[r²SCAN+D3(BJ)] C4H9PO4S [Pc, monoclinic]: hole mass (harmonic mean over directions) = 1.753 m_e
[rVV10] C10H20MgO12 [P-1], at 1 GPa (remark: doubtful): hole mass (harmonic mean over directions) = 3.938 m_e
[r²SCAN] Ruddlesden–Popper K2SrTa2O7, -3% uniaxial deformation along [110], cell otherwise fixed: hole mass (harmonic mean over directions) = 1.948 m_e, energy relative to the unstrained cell = 11.23 meV/atom, uniaxial stress, positive in tension = -8.580 GPa
[WC] tetragonal scheelite BiVO4, (001) biaxial strain, ε = +0.8%: hole mass (harmonic mean over directions) = 1.178 m_e